DFT results

## gaseous Mo(CO)3(NH3), name: amminetricarbonylmolybdenum
binary-encounter-Bethe (BEB) theory on Hartree-Fock orbitals with an ωB97M-V threshold results
remark: not checked against measurements; Hartree-Fock's electronic state may differ from DFT's
total electron ionization cross section at 8 eV: 0.305 Å²
total electron ionization cross section at 10 eV: 1.52 Å²
total electron ionization cross section at 12 eV: 2.63 Å²
total electron ionization cross section at 15 eV: 3.97 Å²
total electron ionization cross section at 20 eV: 6.89 Å²
total electron ionization cross section at 30 eV: 11.9 Å²